formula, symmetry, theory, formation energy from the elements [eV atom⁻¹]
Sc2CuO4, "P2/c, #13", DFT-r2SCAN, -2.84
ScTeI7, P-1, r2SCAN+rVV10, -0.69